{"formula": "In2Hg4K", "sg": "I4/mmm, #139", "xc": "DFT (r2SCAN)", "ΔE_f [eV/atom]": -0.14}
{"formula": "Au11Pt4Ba3", "sg": "P-62m, #189", "xc": "DFT (r2SCAN)", "ΔE_f [eV/atom]": -0.51}
{"formula": "Bi8Ag7CsF32", "sg": "Immm, #71", "xc": "r2SCAN0", "ΔE_f [eV/atom]": -2.21}
{"formula": "RhEuAsF", "sg": "P4/nmm, #129", "xc": "DFT (r2SCAN)", "ΔE_f [eV/atom]": -2.17}
{"formula": "Al2Os3Ti", "sg": "P-3m1, #164", "xc": "DFT (r2SCAN)", "ΔE_f [eV/atom]": -0.60}
{"formula": "Au2Mo2CO2", "sg": "R-3m, #166", "xc": "DFT-PBEsol", "ΔE_f [eV/atom]": -0.88}
{"formula": "Ir5FeLu2B2", "sg": "P4/mbm, #127", "xc": "DFT (r2SCAN)", "ΔE_f [eV/atom]": -0.76}
{"formula": "WNb2O8", "sg": "P21/m, #11", "xc": "r2SCAN+rVV10", "ΔE_f [eV/atom]": -2.69}
{"formula": "ZnCu22Yb6", "sg": "Fm-3m, #225", "xc": "DFT (r2SCAN)", "ΔE_f [eV/atom]": -0.17}
{"formula": "Zn3Au4Cu4Pt20Ni11", "sg": "Cmmm, #65", "xc": "DFT (r2SCAN)", "ΔE_f [eV/atom]": -0.19}
{"formula": "Au2Sc2B3", "sg": "P-3m1, #164", "case": "non-spin-polarized", "xc": "DFT (r2SCAN)", "ΔE_f [eV/atom]": -0.66}
{"formula": "Pt4Si7", "sg": "Pnma, #62", "xc": "DFT (r2SCAN)", "ΔE_f [eV/atom]": -0.44}